DFT results

With rev-vdW-DF2, we obtain for KH2SI (Pmma) a formation energy of -0.66 eV per atom. Calculations on Na3InO2F2 (R-3m) with r²SCAN yield a formation energy of -2.42 eV per atom. Calculations on BaMg2Si2 (I4/mmm) with r²SCAN yield a formation energy of -0.40 eV per atom. With r²SCAN, we obtain for Zr3TiGe2O12 (C2) a formation energy of -3.05 eV per atom.